DFT results

Crystal; Space group; Functional; Mean Bader basin volume (Np) [Å³]; Mean Bader basin volume (Rh) [Å³]; Mean Bader basin volume (In) [Å³]
InNp2Rh2; P4/mbm, tetragonal; DFT (r2SCAN); 20.8; 21.2; 23.2